Calculated properties

Formula; Space group; Case; Method; Remark; Result
Ruddlesden–Popper Sr3Ti2O7; No. 139; Bi_{Ti}, sublattice concentration 1/8; AM05; doubtful: it includes the strain energy of another functional's geometry; energy of substitution 9.4 eV
ScZr6N8; Fm-3m; neutral N vacancy (6-fold site), 30-atom cell, from the pure elements; MACE-MPA-0 (machine-learned potential); -; E_form 4.4 eV